{"compound": "reaction Ni(tmeda)Cl2(g) + 1/3 (CH3)2NNH2(g) → Ni(s) + tmeda(g) + 2/3 HCN(g) + 2 HCl(g)", "system": "tmeda: tetramethylethylenediamine", "method": "optB88-vdW//rev-vdW-DF2", "remark": "this method missed its lab check, putting depositions too far uphill", "reaction energy without zero-point or thermal corrections [eV]": 1.77, "ΔG at 200 °C with each gas at 1 bar [eV]": -0.35, "ΔG at 300 °C with each gas at 1 bar [eV]": -0.72, "ΔG at 400 °C with each gas at 1 bar [eV]": -1.09}
{"compound": "reaction Mo(CH2CHCH2)Cp(CO)2(g) + 1/5 NH3(g) → Mo(s) + 13/5 CH2CCH2(g) + 1/5 HCN(g) + 2 CO(g)", "method": "RPBE//rev-vdW-DF2", "remark": "this method missed its lab check, putting depositions too far uphill", "reaction energy without zero-point or thermal corrections [eV]": 4.95, "ΔG at 200 °C with each gas at 1 bar [eV]": 1.70, "ΔG at 300 °C with each gas at 1 bar [eV]": 1.10, "ΔG at 400 °C with each gas at 1 bar [eV]": 0.50}
{"compound": "WBr5(g) + 5/2 CH3CH(CH3)OH(g) → W(s) + 5/2 CH3C(CH3)O(g) + 5 HBr(g)", "method": "RPBE//rev-vdW-DF2", "remark": "this method missed its lab check, putting depositions too far uphill", "reaction energy without zero-point or thermal corrections [eV]": 2.23, "ΔG at 200 °C with each gas at 1 bar [eV]": -1.24, "ΔG at 300 °C with each gas at 1 bar [eV]": -1.82, "ΔG at 400 °C with each gas at 1 bar [eV]": -2.40}